DFT results

compound  case  theory  remark  ⁷¹Ga quadrupole coupling C_Q (eQV_zz/h) [MHz]
low-density amorphous InGaZnO4 (5.24 g/cm³)  Ga atom (bonded to 4 O; 3.55 Å from the defect) at an O vacancy holding two H (charge +2; as one H on metal and a hydroxyl; the missing O was bonded to 2 In and 2 Zn; nearest metals In at 2.0 Å, In at 2.2 Å, Zn at 2.2 Å, Zn at 2.3 Å and Ga at 3.4 Å)  HSE06 on r2SCAN geometries  such values missed their lab check; a learned potential made the glass  -24.6